{"compound": "4H-SiC", "space_group": "No. 186", "system": "vanadium atom occupying a Si lattice site, 4H polytype, charge 0, spin 1/2, on the quasi-cubic site of Si, about Cs symmetry, nucleus: Si with 4 C at 1.87 to 1.89 Å, 3.09 Å from the atom with the most spin, mean of 2 alike, the higher in isotropic coupling's size of 2 such", "method": "HSE06 hybrid DFT", "remark": "the isotropic part lacks core polarization", "²⁹Si isotropic hyperfine coupling constant [MHz]": -22.4, "axial spin-dipolar term b of the ²⁹Si A-tensor (A∥ = a_iso + 2b) [MHz]": -1.44}
{"compound": "Si", "system": "Bi-vacancy complex (Bi(Si)–V(Si)), charge 0, spin 1/2, about Cs symmetry, nucleus: Si with 3 Si at 2.34 to 2.36 Å, with the most spin, mean of 2 alike", "method": "HSE06 hybrid DFT", "remark": "the ground state is unsure; may be spin-contaminated; the isotropic part lacks core polarization", "²⁹Si isotropic hyperfine coupling constant [MHz]": -283, "axial spin-dipolar term b of the ²⁹Si A-tensor (A∥ = a_iso + 2b) [MHz]": -50.0}